Calculated properties

ωB97X-D3(BJ) run on gaseous Ge(NH2)3⁻, singlet, anion of: triamidogermanium finished: Hirshfeld atomic charge of Ge = -0.06 e, net charge of each amido ligand from Hirshfeld population analysis = -0.32 e
ωB97X-D3(BJ) run on gaseous GeFBr2⁺, singlet, cation of: dibromofluorogermyl radical finished: Hirshfeld atomic charge of Ge = 0.71 e, Hirshfeld atomic charge of F = -0.13 e, Hirshfeld charge on each Br atom = 0.21 e
ωB97X-D3(BJ) run on gaseous GeCl2(NH2)⁺, singlet, cation of: amidodichlorogermanium finished: Hirshfeld atomic charge of Ge = 0.71 e, Hirshfeld charge on each Cl atom = 0.08 e, net Hirshfeld charge on the amido (NH2) group = 0.14 e
ωB97X-D3(BJ) run on gaseous GeMeBr2⁻, singlet, anion of: dibromo(methyl)germanium finished: Hirshfeld atomic charge of Ge = 0.00 e, charge on the methyl ligand from Hirshfeld population analysis = -0.24 e, Hirshfeld charge on each Br atom = -0.38 e
ωB97X-D3(BJ) run on gaseous GeCl2Br, name: bromodichlorogermyl radical finished: Hirshfeld atomic charge of Ge = 0.35 e, Hirshfeld charge on each Cl atom = -0.13 e, Hirshfeld atomic charge of Br = -0.09 e, Hirshfeld spin density on Ge = 0.57, Hirshfeld spin on each Cl = 0.13, Hirshfeld spin density on Br = 0.17
ωB97X-D3(BJ) run on gaseous GeH3(NEtMe)⁺, doublet, cation of: (ethylmethylamino)germane finished: Hirshfeld atomic charge of Ge = 0.46 e, q_Hirshfeld of each terminal H on the central Ge = -0.01 e, net Hirshfeld charge on the ethylmethylamide ligand = 0.57 e, Hirshfeld spin density on Ge = 0.02, Hirshfeld spin population on each terminal H atom bonded to the central Ge = 0.01, Hirshfeld fragment spin of the N-ethyl-N-methylamido moiety = 0.95
ωB97X-D3(BJ) run on gaseous Ge(vinyl), name: vinylgermanium finished: Hirshfeld atomic charge of Ge = 0.15 e, Hirshfeld charge of the vinyl ligand = -0.15 e, Hirshfeld spin density on Ge = 0.87, Hirshfeld α − β electron population of the CH=CH₂ ligand = 0.13
ωB97X-D3(BJ) run on gaseous GeOF⁺, singlet, cation of: fluorooxogermanium finished: Hirshfeld atomic charge of Ge = 1.21 e, Hirshfeld atomic charge of O = -0.17 e, Hirshfeld atomic charge of F = -0.04 e
ωB97X-D3(BJ) run on gaseous GeF(dmamp)⁻, doublet, rearranged, anion of: (1-dimethylamino-2-methyl-2-propoxo)fluorogermanium (remark: the ion is at best metastable) finished: Hirshfeld atomic charge of Ge = -0.17 e, Hirshfeld atomic charge of F = -0.35 e, Hirshfeld spin density on Ge = 0.83, Hirshfeld spin density on F = 0.05
ωB97X-D3(BJ) run on gaseous GeF⁻, triplet, anion of: fluorogermylidyne radical finished: Hirshfeld atomic charge of Ge = -0.62 e, Hirshfeld atomic charge of F = -0.38 e, Hirshfeld spin density on Ge = 1.90, Hirshfeld spin density on F = 0.10
ωB97X-D3(BJ) run on gaseous GeCl3(dmp), name: trichloro(3-dimethylaminopropyl)germane finished: Hirshfeld atomic charge of Ge = 0.41 e, algebraically smallest Hirshfeld charge of an individual chlorine atom = -0.20 e, highest Hirshfeld charge on any Cl atom = -0.14 e, Hirshfeld charge on the 3-dimethylaminopropyl ligand = 0.06 e
ωB97X-D3(BJ) run on gaseous GeO2, name: germanium dioxide finished: Hirshfeld atomic charge of Ge = 0.77 e, Hirshfeld charge on each O atom = -0.39 e
ωB97X-D3(BJ) run on gaseous GeH2F, name: fluorogermyl radical finished: Hirshfeld atomic charge of Ge = 0.34 e, Hirshfeld charge on each H atom = -0.04 e, Hirshfeld atomic charge of F = -0.25 e, Hirshfeld spin density on Ge = 0.77, Hirshfeld spin on each H = 0.08, Hirshfeld spin density on F = 0.07
ωB97X-D3(BJ) run on gaseous GeHBr3⁻, doublet, anion of: tribromogermane finished: Hirshfeld atomic charge of Ge = 0.13 e, Hirshfeld atomic charge of H = -0.09 e, algebraically smallest Hirshfeld charge of an individual bromine atom = -0.38 e, highest Hirshfeld charge on any Br atom = -0.28 e, Hirshfeld spin density on Ge = 0.41, Hirshfeld spin density on H = 0.04
ωB97X-D3(BJ) run on gaseous GeMe2I2⁺, doublet, rearranged, cation of: diiododimethylgermane finished: Hirshfeld atomic charge of Ge = 0.42 e, Hirshfeld charge on each I atom = 0.23 e, Hirshfeld spin density on Ge = 0.01, Hirshfeld spin on each I = 0.50
ωB97X-D3(BJ) run on gaseous GeH2MeCl⁺, doublet, cation of: chloro(methyl)germane finished: Hirshfeld atomic charge of Ge = 0.56 e, q_Hirshfeld of each terminal H on the central Ge = 0.03 e, charge on the methyl ligand from Hirshfeld population analysis = 0.34 e, Hirshfeld atomic charge of Cl = 0.03 e, Hirshfeld spin density on Ge = 0.20, Hirshfeld spin population on each terminal H atom bonded to the central Ge = 0.03
ωB97X-D3(BJ) run on gaseous GeCpMe3, name: (cyclopentadienyl)trimethylgermane finished: Hirshfeld atomic charge of Ge = 0.41 e, Hirshfeld fragment charge of Cp = -0.14 e, net Hirshfeld charge of each methyl (CH3) ligand = -0.09 e
ωB97X-D3(BJ) run on gaseous GeMeBr3⁺, doublet, cation of: tribromo(methyl)germane finished: Hirshfeld atomic charge of Ge = 0.44 e, charge on the methyl ligand from Hirshfeld population analysis = 0.12 e, algebraically smallest Hirshfeld charge of an individual bromine atom = 0.05 e, highest Hirshfeld charge on any Br atom = 0.19 e, Hirshfeld spin density on Ge = 0.01, net Hirshfeld spin population (α − β) on Me = 0.00